Simulation summary

| crystal | symmetry | method | volume per atom [Å³/atom] |
|---|---|---|---|
| W-Co compound WCo5 | Pmmm | MACE-MPA-0 (machine-learned potential) | 11.6 |